First-principles data

| compound | space group | system | functional | remark | result | lab value |
|---|---|---|---|---|---|---|
| Hf2ZnN | R-3m | - | DFT (PBEsol) | - | elastic constant C13 102.7 GPa; elastic constant C33 232.3 GPa; elastic constant C44 92.39 GPa; Drude plasma energy (mean over directions) 4.216 eV; Drude plasma energy (in the basal plane) 4.471 eV; Drude plasma energy (along c) 3.653 eV | - |
| ordered Ga0.2Al0.8N | Immm | - | DFT (PBEsol) | - | bulk modulus 258 GPa | - |
| Ni-Cu-Ag-Al compound Ni4CuAgAl6 | C2/m | - | MS1 | - | density of states within about 0.4 eV of the Fermi level 0.304 states/eV per atom | - |
| Ca-La-Ir-In compound CaLaIrIn | Amm2 | - | HSE06 hybrid DFT | - | lowest optical phonon at the zone centre (negative if imaginary) 77.38 cm⁻¹ | - |
| tetragonal PtS | - | under +0.75% shear between [110] and [001] | revPBE0 | - | calculated smallest direct gap 2.524 eV | unstrained PtS (P42/mmc): band gap = 0.64 eV (thermal gap) |
| Sc-Ir-Zn compound Sc4IrZn3 | P4/mmm | - | rev-vdW-DF2 | doubtful: it includes the strain energy of another functional's geometry | formation energy -0.59 eV per atom | - |
| Mg-Hf-Zr-In compound Mg2HfZr3In6 | I4mm | under an applied pressure of 3 GPa | TM | - | volume 20.8 Å³ per atom | - |
| La-Co-Zn compound LaCoZn | P-6m2 | - | DFT (PBEsol) | without LO-TO splitting | highest zone-center phonon frequency 223 cm⁻¹ | - |